SrAs (P-6m2), wavelength: 633, thickness: 10 by DFT (PBEsol) → reflectivity at 633 nm 43 %, quasi-static Q_LSPR (−ε1/ε2) at 633 nm 0.09, lightness index L* 72, a* value -1, colour coordinate b* 1, CIE 1976 a,b chroma 2
CaSb2S4 (R-3m, no. 166) by HSE06 hybrid DFT → calculated electronic band gap 1.47 eV